First-principles data

aminated monoclinic HfO2(001), with 3.8 bridging NH2 and 3.8 bridging OH per nm², intact adsorbed aniline, coverage 0.95 per nm² by r2SCAN on r2SCAN+rVV10 geometries (remark: the surface is metastable, as it has a lower form) → adsorbate-induced vacuum level shift relative to the adsorbate-free surface -0.32 eV
an isolated pair of neutral P and Br atoms, lowest electronic state found, spin-unrestricted by scalar-relativistic r2SCAN → net number of unpaired spins at a separation of 1.8 Å 2, net number of unpaired spins at a separation of 2 Å 2
a-InGaZnO4 obtained at a quenching rate of 3 K ps⁻¹, O atom (neighbours Zn at 1.84 Å (which has 4 O), Ga at 1.88 Å (5 O), In at 2.14 Å (6 O); 2.32 Å from the defect) at an O vacancy (charge 0; the missing O was bonded to 1 In, 1 Ga and 2 Zn; nearest metals Ga at 1.6 Å, Zn at 1.9 Å, Zn at 2.5 Å, In at 2.5 Å and Ga at 3.5 Å), 1 eV smearing, energy calibration from the experimental ZnO peak position by LAK with a full core hole on r2SCAN geometries (remark: such values missed their lab check; a learned potential made the glass) → oxygen K-edge photoabsorption onset (defined by σ reaching 0.25 Mb) 531.52 eV, centre of gravity of the oxygen K-edge X-ray absorption spectrum over 528–548 eV 539.01 eV, energy of the 1st of 4 peaks in the oxygen K-edge X-ray absorption spectrum 534.4 eV, O K-edge photoabsorption peak location (no. 2 of 4) 537.9 eV, O K-edge absorption peak energy (3rd of 4 peaks) 540.9 eV, O K-edge XANES peak energy (peak 4 of 4) 546.3 eV
wurtzite GaN with 33.3% In on the cation sublattice, (0001) film, 0% biaxial strain, Ga32In16N48 SQS cell, homogeneous polarization switching via the h-BN-like structure by r2SCAN+rVV10 (remark: not checked against measurements) → ferroelectric switching barrier 519.9 meV per formula unit, energy of the switched state relative to the initial state, with the dopant sites unchanged 0.2 meV per formula unit, Psp (half the switching charge along c) 124.0 μC cm⁻²
gaseous AuMe2(PMe3), name: dimethyl(trimethylphosphine)gold by B2GP-PLYP-D3(BJ)//ωB97X-D3(BJ) (remark: not checked against measurements) → vertical IE 6.15 eV, adiabatic IE 5.75 eV, vertical electron affinity (VEA) 0.49 eV, adiabatic electron affinity EA_ad (anion fragments into a weakly bound complex) 1.88 eV
an O vacancy with added H near the interface of amorphous HfO2 on amorphous In2O3, 5.4 Å into the amorphous HfO2 from interface 1 by DFT (r2SCAN) (remark: one site in one model; the passivant doesn't stay bonded at the defect; this method missed its lab check) → d(O-H), q = +3 0.974 Å, ωe of the O-H stretch, charge state +3 3599 cm-1, anharmonic O-H stretch wavenumber, charge state +3 3411 cm-1, harmonic vibrational frequency of the O-D stretch, charge +3 2620 cm-1, anharmonic O-D stretch wavenumber at charge state +3 2520 cm-1
orthorhombic Ba3Al2Sn2 (space group Immm), r²SCAN geometry, a < b < c setting by r2SCAN with spin–orbit coupling + Boltzmann transport with a constant mean free path (remark: not checked against measurements) → orbital MR (B ⊥ I, Bλ = 100 T nm, three-axis average) 0.93 %, orbital MR (B ⊥ I, Bλ = 1000 T nm, three-axis average) 44 %, orbital LMR at B × MFP = 100 T nm (mean of three axes) 0.23 %, orbital LMR at B × MFP = 1000 T nm (mean of three axes) 6.5 %
amorphous MoO3 with 4.1 × 10¹⁴ OH/cm² (model of Mo native oxide), reaction Ru(tmm)(CO)3 → Ru(tmm)(CO)2* + CO (Ru(tmm)(CO)3 = tricarbonyl(trimethylenemethane)ruthenium), 1.46 nm² periodic slab, gas held at 10 Pa by transition-state theory on optB88-vdW//r2SCAN+rVV10 (remark: r2SCAN+rVV10 missed its lab check on sticking probabilities; a lower path may exist; its electronic state is in doubt; may be too low, as electrons probably enter the slab's coarsely sampled conduction band; one patch of a glass that a learned potential made; with estimated vibrations) → common logarithm of the forward reaction rate coefficient (per second, from the adsorbed state) at 250 °C -4.0
MoO2(NH)Br(ad) → MoO2NBr(ad) + H(ad) on β-Mo2N(001) (Mo/N-terminated) by rev-vdW-DF2 (remark: this method puts whole depositions too far uphill; the program warned about an electronic state) → reaction energy E_rxn, non-interacting separate adsorbates 0.30 eV
gas-phase ion-pair formation e⁻ + Zn(iPr) → Zn⁺ + iPr⁻ + e⁻ by ωB97M-V//ωB97X-D3(BJ) (remark: not checked against measurements) → minimum energy thermochemically required for the reaction at 0 K 9.99 eV
oxidative attack of H2O2 on the Ge–Si bond of the GeH(GeH3)(SiH3)–SiH3 cluster model of SiGe in water, with 3 extra water molecules treated explicitly, 1 mol L⁻¹ etchant, oxidation via a multistep mechanism by LC-ωPBE-D3(BJ)/SMD//B3LYP-D4 (remark: this method missed its lab check) → ΔG(separated reactants → reactant complex) at 25 °C 28.1 kJ mol⁻¹, G(intermediate) − G(separated reactants) at 25 °C (bond cleaved, no new bond in its place) 119.2 kJ mol⁻¹, Gibbs energy of the second transition state relative to the separated reactants (Ge-O forms and O-O breaks, 25 °C) 164.2 kJ/mol, G(product complex) − G(separated reactants) at 25 °C -382.8 kJ mol⁻¹
Be-doped InP (F-43m, 6.1×10²⁰ cm⁻³, 3.12% of In sites substituted), non-SOC calculation, ordered array of charge-neutral dopants, undoped r2SCAN+rVV10 cell parameters by HSE06 on r2SCAN geometries (remark: not checked against measurements) → number of mobile holes per impurity atom 1, computed undoped host band gap 1.393 eV
gaseous Y(MeCp)2⁻, anion of: bis(methylcyclopentadienyl)yttrium by ωB97M-V//ωB97X-D3(BJ) (remark: spin-contaminated) → spin multiplicity of the ground state 1
gaseous SnHF2⁺, singlet, cation of: difluorohydridotin by ωB97X-D3(BJ) → harmonic normal-mode frequency no. 1 of 6 counted from the lowest 180 cm-1, harmonic normal-mode frequency no. 2 of 6 counted from the lowest 430 cm-1, harmonic normal-mode frequency no. 3 of 6 counted from the lowest 452 cm-1, harmonic normal-mode frequency no. 4 of 6 counted from the lowest 734 cm-1, harmonic normal-mode frequency no. 5 of 6 counted from the lowest 745 cm-1, harmonic normal-mode frequency no. 6 of 6 counted from the lowest 2083 cm-1
single Cu adatom on α-cristobalite SiO2(101) with 4.9 F per nm², before reaction with the surface by DFT-PBEsol (remark: the same calculation in r2SCAN+rVV10 missed its lab check) → energy gain on adsorption of an isolated atom, E(slab) + E(free atom) − E(adatom/slab) 0.08 eV
(2×2)-O/Ru(0001) (0.25 ML, hcp hollow), C atom (in C8H13Pt; bonded to H, 2 C and Pt; one of 4 alike) of the adsorbed product of the step Pt(MeCp)Me3 → Pt(MeCp)Me2* + Me*, adsorbed at a surface density of 0.99 × 10¹⁴ per cm² by r2SCAN ΔSCF on r2SCAN+rVV10 geometries (remark: not checked against measurements; the product may have lower forms) → core-level C 1s binding-energy shift (relative to C bonded to H, 2 C and Pt in gaseous Pt(MeCp)Me3, 1.43, 1.43 and 2.33 Å from its heavy neighbours, after adding the adsorbate-free surface's work function) -0.35 eV, initial-state part of the C 1s shift (relative to C bonded to H, 2 C and Pt in gaseous Pt(MeCp)Me3, 1.43, 1.43 and 2.33 Å from its heavy neighbours, after adding the adsorbate-free surface's work function) 1.70 eV, final-state (screening) part of the C 1s shift (relative to C bonded to H, 2 C and Pt in gaseous Pt(MeCp)Me3, 1.43, 1.43 and 2.33 Å from its heavy neighbours, after adding the adsorbate-free surface's work function) -2.05 eV
gas-phase reaction MoO2Br2 + Si(OOH)(OSiH3)3 → MoO2(OOSi(OSiH3)3)Br + HBr, second reactant: a molecular model of a hydroperoxide; surface modeled: silica by transition-state theory with Eckart tunneling on PW6B95-D3(BJ)//ωB97X-D3(BJ) (remark: not checked against measurements; another of the model's groups binds in the highest saddle, which may lie too low) → log₁₀[k∞(100 °C)/(cm³ molec⁻¹ s⁻¹)] -20.9, log₁₀[k∞(200 °C)/(cm³ molec⁻¹ s⁻¹)] -20.1, log₁₀[k∞(300 °C)/(cm³ molec⁻¹ s⁻¹)] -19.5, log₁₀[k∞(400 °C)/(cm³ molec⁻¹ s⁻¹)] -19.1
InN (space group P63mc), As on N's site at the inversion domain boundary of the type IDB* on (10-10), charge 0 by PBEsol on r2SCAN geometries (remark: not checked against measurements) → E_seg at the site nearest the fault plane, negative for binding 0.093 eV, E_seg at the most stable site near the fault, negative for binding -0.011 eV
gaseous Ni(CO)2(OH2), name: aquadicarbonylnickel by ωB97X-D3(BJ) → net Hirshfeld charge on the Ni atom -0.04 e, sum of the C and O Hirshfeld charges in each carbonyl ligand -0.09 e, Hirshfeld charge on the aqua ligand 0.22 e
diamond(111), with one H on each top C atom, band of the symmetric Mo-O stretch of O bonded to Mo (one mode per cell) at the reacting site after the step C-H* + MoO2Cl2 → C-MoO2Cl* + HCl, 0.9 nm² cell by r2SCAN+rVV10 (remark: not checked against measurements; the product may have lower forms) → per-cell infrared absorption intensity for light polarized normal to the surface 17 km/mol
gas-phase formation of Hf(SiHCl2)Cl3 and HCl from HfCl4 and SiH2Cl2 by silylation by r2SCAN-D4//ωB97X-D3(BJ) (remark: not checked against measurements; the saddle lies below the separated products) → ΔH‡(298 K) relative to separated reactants on the singlet surface 181.7 kJ mol⁻¹
Pt (space group Fm-3m), C trapped at a vacancy, vacancies in equilibrium, under 1 bar each of CH4 and H2, if no compound forms by PBEsol on rescaled r2SCAN geometries (remark: not checked against measurements; run without spin, though r2SCAN would give the crystal moments) → log₁₀ solubility of C (C/host atomic ratio) at 100 °C -37.8, log₁₀ solubility of C (C/host atomic ratio) at 400 °C -18.3, log₁₀ solubility of C (C/host atomic ratio) at 800 °C -9.0
wurtzite Al0.67Sc0.33N with 12.5% Gd on the cation sublattice, fully relaxed, single Al26Sc16Gd6N48 SQS, single domain by DFT (r2SCAN) (remark: not checked against measurements) → piezoelectric coefficient e33 2.52 C m⁻², piezoelectric coefficient e31 -0.73 C m⁻², piezoelectric coefficient e15 -0.25 C m⁻², substrate-clamped piezoelectric coefficient (e31,f) -2.36 C m⁻²
dipolar dissociation (DD) channel e⁻ + PtOF2 → O⁻ + [PtF2]⁺ + e⁻ (gas phase) by CCSD(T)//ωB97X-D3(BJ) (remark: not checked against measurements) → minimum energy thermochemically required for the reaction at 0 K 12.57 eV
beta-silicon nitride (space group P63/m), (V_N–Mg_Si) defect complex, charge 0, spin 1/2, on the N site with 3 Si at a mean 1.73 Å, about Cs symmetry, nucleus: N with 3 Si at 1.69 to 1.76 Å, 3.76 Å from the atom with the most spin, mean of 2 alike by DD-PBE0 on HSE06 geometries (remark: this charge is never the stable one) → isotropic ¹⁴N hfcc 5.91 MHz, ¹⁴N anisotropic hyperfine constant b (A∥ = a + 2b) 1.70 MHz, ¹⁴N quadrupole coupling constant e²qQ/h -2.23 MHz, net spin within the atom's Voronoi cell 0.032 electrons
amorphous In-Ga-Zn oxide (In:Ga:Zn = 4:2:3), O atom (bonded to 1 In, 1 Ga and 1 Zn; 2.21 Å from the defect) at an O vacancy (charge 0; the missing O was bonded to 2 In and 2 Ga; nearest metals Ga at 1.5 Å, Ga at 1.9 Å, In at 2.4 Å, In at 2.5 Å and Zn at 3.5 Å) by DFT (r2SCAN) (remark: not checked against measurements; a learned potential made the glass; it may ionize in a larger cell; with the core hole its sign may differ) → initial-state ΔBE(O 1s) vs. the O mean in the defect-free film -0.17 eV, O 1s binding energy shift without final-state effects, relative to the same atom in the absence of the defect 0.24 eV
Ge (space group Fd-3m), in compression along [100], other stresses relaxed by DFT-PBEsol → true compressive stress at 0.8% compression 0.73 GPa, true compressive stress at 2% compression 1.77 GPa, true compressive stress at 4% compression 3.43 GPa, true compressive stress at 6% compression 4.85 GPa, true compressive stress at 8% compression 5.97 GPa, true compressive stress at 10% compression 6.69 GPa
gas-phase reaction YCp2(SiMe3) → YCp2 + SiMe3 by PBE0-D3(BJ) (remark: not checked against measurements) → BDE at 298 K 239.3 kJ mol⁻¹, entropy of reaction at 298 K and 1 bar 168 J/(mol K)
interstitial O in amorphous In-Ga-Zn oxide (In:Ga:Zn = 2:1:1), at a site where it rests at charge 0 as a peroxide ion, with O bonded to In at 2.12 Å, In at 2.22 Å, and O bonded to Zn at 2.01 Å, In at 2.16 Å by HSE06 (relaxed in HSE06) (remark: a learned potential made the glass; not checked against measurements, and a related check on crystals missed; one site in one model) → trap depth Ec − Et (-/0) -0.24 eV, trap depth Ec − Et (2-/-) 1.01 eV, trap level Et − Ev (2-/0) 1.94 eV, trap level Et − Ev (-/0) 2.56 eV, trap level Et − Ev (2-/-) 1.31 eV
thermal ALD of RhSi on Si-terminated MnP-type RhSi(011) (axes b < a < c) from Rh(CH2CHCH2)3, then SiH4, then H2, doses: 10 Pa for 2 s then 100 Pa for 10 s then 100 Pa for 10 s, with 5 s purges by a mean-field microkinetic model on optB88-vdW//rev-vdW-DF2 (worse than guessing on published processes) (remark: this model missed its lab check; depends on steps whose barriers are unknown; growth from the precursor alone may be false; the precursor already loosens a ligand as it lands; the model has no sink for the precursor's carbon, so any that stays limits growth) → low-temperature edge of the ALD window for temperatures scanned from 50 to 400 °C 100 °C
ZrCo2Si2 (space group I4/mmm), r2SCAN structure by r2SCAN with spin–orbit coupling → Sharvin conductance per unit area through the (001) plane 0.732 ×10¹⁵ S/m², Sharvin conductance per unit area through the (100) plane 0.494 ×10¹⁵ S/m², Sharvin conductance per unit area through the (110) plane 0.477 ×10¹⁵ S/m², Sharvin conductance per unit area through the (101) plane 0.532 ×10¹⁵ S/m², Sharvin conductance per unit area through the (111) plane 0.506 ×10¹⁵ S/m²
hydroxylated monoclinic ZrO2(-111), with 2.3 terminal OH, 2.3 bridging OH and 2.3 H2O per nm², etch step *Zr + *OH + HBr(g) → *Zr-Br + H2O(g) (HBr turning OH into H2O), 1.33 nm² surface cell by HSE06-D3(BJ)//r2SCAN+rVV10 → computed band gap of the thin slab before the reaction step, including surface states 5.58 eV, HOMO level of the slab before the etch step (E_vac = 0) -7.37 eV, lowest unoccupied level of the slab relative to the vacuum level before reaction -1.79 eV, computed gap between the highest occupied and lowest unoccupied levels of the thin slab, surface states included, after the step and loss of any gaseous product 5.05 eV, vacuum-referenced energy of the slab's highest occupied state after reaction and desorption of any volatile product -7.14 eV, E_LUMO − E_vac of the slab (after the step, any gaseous product desorbed) -2.10 eV